Compound & Theory & Remark & Result \\
\hline
orthorhombic W$_{2}$C(111)/monoclinic HfO$_{2}$(111) stack & r2SCAN+rVV10 & this method failed a lab check: work of separation & work of separation 2.52 J/m² \\
P42/mnm MgSb2O6(001) on P42/mnm TiO2(100), fit 2 & r2SCAN+rVV10 & - & work of separation 1.15 J/m²; shortest distance across 1.87 Å; interface dipole -0.314 eV \\
F-43m GaSb(110) on P21/m HfSe3(001) & r2SCAN+rVV10 & - & work of separation 0.217 J/m²; shortest distance across 3.56 Å; interface dipole 0.00562 eV \\
R-3m YOF(0001) on Cmcm AgCuS(001) & r2SCAN+rVV10 & - & work of separation 0.651 J/m²; shortest distance across 2.20 Å; interface dipole -0.878 eV \\
Pmmn Cu3Al(100) on F-43m CdTe(110) & r2SCAN+rVV10 & this method failed a lab check: work of separation & work of separation 0.962 J/m² \\
cubic BeS(110)/cubic BaSnO$_{3}$(110) stack & r2SCAN+rVV10 & - & work of separation 1.38 J/m²; shortest distance across 1.54 Å; interface dipole 1.30 eV \\
Td-WTe$_{2}$(001)/tetragonal SrHBr(001) stack & r2SCAN+rVV10 & this method failed a lab check: work of separation & work of separation 0.214 J/m² \\
orthorhombic Sb$_{2}$Se$_{3}$(100)/tetragonal AlInP$_{2}$(100) [zincblende (110)] stack & r2SCAN+rVV10 & - & work of separation 0.465 J/m²; shortest distance across 2.52 Å; interface dipole -0.741 eV \\